platinum vanadium oxide (PtVO₄) (space group C2/m) was studied in r²SCAN+U, where its crystal density equals 6.52 g/cm3 and its energy relative to competing phases equals 126 meV atom⁻¹.

Within r²SCAN, double perovskite Sr₂VMoO₆ is found to have a crystal density of 5.77 g/cm3, an energy relative to competing phases of -5 meV atom⁻¹, a cohesive energy of 5.96 eV per atom and an electronic DOS g(E_F) of 0.14 per eV per atom.

Within r²SCAN, ZrHg₃ intermetallic (space group Pm-3m) is found to have a crystal density of 13.44 g/cm3, an energy relative to competing phases of 6 meV atom⁻¹, a cohesive energy of 1.88 eV per atom and an electronic DOS g(E_F) of 0.80 per eV per atom.

Ru₂ZrSn intermetallic (space group Fm-3m) was studied in r²SCAN+rVV10, where its crystal density equals 10.37 g/cm3, its energy relative to competing phases equals -202 meV atom⁻¹ and its cohesive energy equals 6.39 eV per atom.